Simulation summary

At the DFT-r2SCAN level, KRhF4 [C2/c] shows an average electron effective mass of 4.40 m0.
At the r2SCAN+rVV10 level, C19H13ClO2 [P21] shows an average electron effective mass of 16.00 m0.
At the r2SCAN+rVV10 level, C6H18B10O2 [P-1] shows an average electron effective mass of 6.30 m0.
At the DFT-r2SCAN level, Mg3As2 [R-3c] shows an average electron effective mass of 0.54 m0.
According to r2SCAN+rVV10, C3H5N5O [P21/c] has an average electron effective mass of 1.60 m0.
According to DFT-r2SCAN, Cs2Sc2Sb2O7 [P-3m1] has an average electron effective mass of 0.92 m0.
According to DFT-r2SCAN, Ca2Al2SnSi6O18(OH)2·2H2O [P21/c] has an average electron effective mass of 0.56 m0.
According to r2SCAN+rVV10, Ba2InGaSe5 [Cmc21] has an average electron effective mass of 0.43 m0.
According to DFT-r2SCAN, K3LaSi2O7 [P63/mmc] has an average electron effective mass of 0.61 m0.
At the r2SCAN+rVV10 level, C30H24CoN4O8 [P-1] shows an average electron effective mass of 9.30 m0.
According to DFT-r2SCAN, Rb2ZrW3O12 [R-3m] has an average electron effective mass of 1.50 m0.
According to DFT-r2SCAN, KBa2BiO5 [Immm] has an average electron effective mass of 0.90 m0.
At the DFT-r2SCAN level, RaPbZrTiO6 [P4mm] shows an average electron effective mass of 0.91 m0.
According to DFT-r2SCAN, Mg3(AsO4)2 [Cmce] has an average electron effective mass of 0.42 m0.
At the r2SCAN+rVV10 level, C26H20N2O4S4 [P-1] shows an average electron effective mass of 3.60 m0.
According to r2SCAN+U, Ca3Cr2O7 [I4/mmm] has an average electron effective mass of 23.00 m0.